First-principles data

Calculations on the gas-phase dissociation GaH2(NEtMe)⁺ → GaH2⁺ + NEtMe with ωB97M-V//ωB97X-D3(BJ) (remark: not checked against measurements) yield a dissociation energy at 0 K of 2.55 eV.

Calculations on the gas-phase dissociation Mo(O)EtCl⁻ (rearranged) → MoOCl + C2H5⁻ with ωB97M-V//ωB97X-D3(BJ) (remark: not checked against measurements) yield a dissociation energy at 0 K of 5.34 eV.

With ωB97M-V//ωB97X-D3(BJ), we obtain for the gas-phase reaction Hf(OH)₃⁻ → Hf(OH)₂⁻ + OH (remark: not checked against measurements) a dissociation energy at 0 K of 5.67 eV.

Calculations on the gas-phase dissociation SiBr(OMe)2⁺ → SiBr(OMe)⁺ + OCH3 with ωB97M-V//ωB97X-D3(BJ) (remark: not checked against measurements) yield a dissociation energy at 0 K of 5.16 eV.

With ωB97M-V//ωB97X-D3(BJ), we obtain for the gas-phase dissociation acnac⁻ → CH3NCCHC(O)CH3 + CH3⁻ (parent molecule: the neutral radical of the 4-methylamino-3-penten-2-onato ligand) (remark: not checked against measurements) a dissociation energy at 0 K of 3.83 eV.

Calculations on the gas-phase dissociation Zn(OH)(Me-amd)⁺ → Zn(OH)⁺ + Me-amd (Me-amd: N,N'-dimethylacetamidinato) with ωB97M-V//ωB97X-D3(BJ) (remark: not checked against measurements) yield a dissociation energy at 0 K of 4.65 eV.

With ωB97M-V//ωB97X-D3(BJ), we obtain for the gas-phase dissociation MoBr(CO)⁻ → MoBr⁻ + CO (remark: not checked against measurements) a dissociation energy at 0 K of 1.45 eV.

Calculations on the HfF₄⁻ + NH₃ dissociation channel of gas-phase HfF₄(NH₃)⁻ (a loose complex of fragments) with ωB97M-V//ωB97X-D3(BJ) (remark: not checked against measurements; the ion is at best metastable; a dipole-bound anion wouldn't show in this basis) yield a dissociation energy at 0 K of 0.25 eV.

Calculations on loss of H⁺ from gas-phase AlHCl₂⁺ leaving neutral AlCl₂ with ωB97M-V//ωB97X-D3(BJ) (remark: not checked against measurements) yield a dissociation energy at 0 K of 5.93 eV.

With ωB97M-V//ωB97X-D3(BJ), we obtain for the gas-phase dissociation SnMe(vinyl)⁺ → SnMe + C2H3⁺ (remark: not checked against measurements) a dissociation energy at 0 K of 3.54 eV.

With ωB97M-V//ωB97X-D3(BJ), we obtain for the gas-phase dissociation Mo(allyl)⁻ → Mo + allyl⁻ (remark: not checked against measurements; a ground state's spin is unsure) a dissociation energy at 0 K of 1.85 eV.

With ωB97M-V//ωB97X-D3(BJ), we obtain for the gas-phase dissociation VEtCl3⁺ → VEtCl2 + Cl⁺ (remark: not checked against measurements) a dissociation energy at 0 K of 7.43 eV.

With ωB97M-V//ωB97X-D3(BJ), we obtain for the gas-phase dissociation CHF3⁻ (in loosely held pieces) → CHF2⁻ + F (remark: not checked against measurements; the ion is at best metastable) a dissociation energy at 0 K of 3.74 eV.

Calculations on Fe⁻ formation from gas-phase FeH⁻ by hydrogen atom loss with ωB97M-V//ωB97X-D3(BJ) (remark: not checked against measurements) yield a dissociation energy at 0 K of 2.64 eV.

Calculations on formation of the SiH₃⁻ fragment ion from gas-phase ZnH(SiH₃)⁻ by neutral loss of ZnH with ωB97M-V//ωB97X-D3(BJ) (remark: not checked against measurements) yield a dissociation energy at 0 K of 1.57 eV.

Calculations on the gas-phase dissociation MeNHNH2⁺ → CH3NNH2 + H⁺ (parent molecule: methylhydrazine) with ωB97M-V//ωB97X-D3(BJ) (remark: not checked against measurements) yield a dissociation energy at 0 K of 9.26 eV.